At the DFT (PBEsol) level, Al₂Ga₃Sb₅ (R3m) (+3% uniaxial strain along [1-100]) shows an average transverse strain of -0.691 %.
At the DFT (PBEsol) level, TiHf2C2N (I4mm) (-3% uniaxial strain along [110]) shows an average transverse strain of 0.530 %.
According to DFT (PBEsol), Al₁₁W₂Ti₃ (P4mm) (-0.8% uniaxial strain along [110]) has an average transverse strain of 0.136 %.
At the DFT (PBE) level, KRbCl₂ (P4/mmm) (-2.4% uniaxial strain along [001]) shows an average transverse strain of 0.273 %.
At the DFT (PBEsol) level, Co₈NbTi₃ (P4̄m2) (-1% uniaxial strain along [110]) shows an average transverse strain of 0.320 %.
At the DFT (PBEsol) level, Cd₂SeTe (P3m1) (-1% uniaxial strain along [1-100]) shows an average transverse strain of 0.349 %.
According to DFT (PBE), Al₃NiPt (P3m1) (-1.6% uniaxial strain along [1-100]) has an average transverse strain of 0.434 %.
According to DFT (PBEsol), Ga₂Sr (P6/mmm) (-0.8% uniaxial strain along [1-100]) has an average transverse strain of 0.156 %.